Computed values

formula	case	functional	remark	result
free-standing (210) slab of antipolar orthorhombic (Pbca) Hf0.5Zr0.5O2 with 8 cation layers	indices based on a 10.0 × 5.2 × 5.1 Å unit cell, layered Hf/Zr ordering, 3 adsorbed H2O per face, 73 Å² surface cell	r²SCAN+rVV10	not checked against measurements; sensitive to the arrangement of H; the k-mesh can miss a band edge	electron affinity (E_vac − bulk E_C), higher-E_vac face 2.16 eV; EA (bulk band edge, lower-vacuum-level surface) 2.08 eV
(111) slab in vacuum with 5 cation layers cut from bulk rhombohedral HfO2 (space group R3)	Miller indices referred to the 5.1 × 5.1 × 5.1 Å cell, 4 H2O per face per 44 Å² surface cell, face labels follow the polarization of the film as cut	one-shot HSE06 on r²SCAN+rVV10 orbitals and geometries	not checked against measurements; the film left that phase as it relaxed, and what it became depends on the search; some molecules are loosely bound and turn easily; sensitive to the arrangement of H; the k-mesh can miss a band edge	electron affinity (EA) on the face with positive polarisation charge 1.24 eV; calculated E_gap (counting any surface states) 6.42 eV
c-CeO2(100) (fluorite, Fm-3m, free-standing slab, 6 cation layers)	29 Å² surface cell, 1 × (one O swapped for 2 F) on each of the top and bottom faces	HSE06 on r²SCAN+rVV10 geometries	not checked against measurements; the k-mesh can miss a band edge	χ (bulk CBM, two-surface average) 5.17 eV